GaP, nitrogen-oxygen pair (N$_{\mathrm{P}}$–O$_{\mathrm{P}}$), charge 0, spin 1/2, about Cs symmetry, nucleus: P with 4 Ga at 2.36 Å, 6.02 Å from the atom with the most spin, mean of 2 alike
functional: hybrid DFT (HSE06)
remark: the isotropic part lacks core polarization
eigenvalue of A(³¹P) closest to zero: 33.0 MHz
³¹P hyperfine parameter A$_{yy}$ (principal value of intermediate magnitude): 33.8 MHz
largest-magnitude principal value of the ³¹P hyperfine tensor: 47.9 MHz